DFT results

| crystal | symmetry | case | functional | remark | result |
|---|---|---|---|---|---|
| α-PbF2 | Pnma | (010) surface, 7.7 Å film | DFT-PBE | - | electron affinity 1.98 eV |
| Hf6Al2CN | C2/m, #12 | - | DFT-PBE | doubtful: it includes the strain energy of another functional's geometry | energy of mixing from Hf3AlN and Hf3AlC in the Cmcm structure -0.750 meV/atom |
| Mg3Sb2 (trimagnesium diantimonide) | P-3m1, #164 | silver at the magnesium position (6-fold site), doped at 1 in 27, biaxially strained by -1.5% in the (0001) plane | SCAN | doubtful: the moment doesn't fit the electron count, so bands are partly filled on this k-mesh | net spin moment of the cell 0.500 μB; largest spin moment on one atom 0.047 μB |
| rock-salt NbC | Fm-3m | - | DFT-r2SCAN | - | density of states within about 0.2 eV of the Fermi level 0.357 states/eV per atom; mean Fermi velocity 8.398 10⁵ m/s |
| In10Sb3PAs6 | P1, #1 | - | PET-MAD-S 1.6 (machine-learned potential) | - | volume 29.9 Å³ per atom |
| zinc-blende gadolinium(II) oxide | - | lanthanum at the gadolinium position, 1 of 16 replaced | SevenNet-l3i5 (machine-learned potential) | - | substitution energy -1.19 eV |
| GeSi4C4Sn | P3m1, #156 | boron at the carbon position (site 1 of 4), 1 of 12 replaced | DFT-PBE | - | substitution energy -0.21 eV |
| ordered SnS1.5Te0.5 | P3m1, #156 | neutral sulfur on the tin site (next to 6 S), 24-atom host supercell | PBE+D3(BJ) | - | mean outward shift of the defect site's first shell of neighbours -0.028 Å; largest shift of a host atom 0.296 Å |